Simulation summary

1. amorphous InGaZnO4 of low density (5.24 g/cm³), O atom (of a hydroxyl; neighbours Zn at 1.91 Å (which has 4 O), Zn at 2.03 Å (4 O); H at 1.005 Å; 1.0 Å from the defect) at interstitial H (charge -1; as a hydroxyl; nearest metals Zn at 2.4 Å, Zn at 2.4 Å, Ga at 2.6 Å, In at 2.9 Å and In at 3.5 Å): r2SCAN meta-GGA (remark: not checked against measurements; a learned potential made the glass; it may ionize in a larger cell; metals trap two of the electrons, and in HSE06 such forms are almost never as stable as charge +1; without the cell's charged background, about 0.2 eV higher per unit of positive charge; with the core hole its sign may differ) initial-state O 1s core-level binding energy shift relative to the O average in the defect-free film -0.05 eV, change in the atom's initial-state O 1s binding energy on introducing the defect 0.41 eV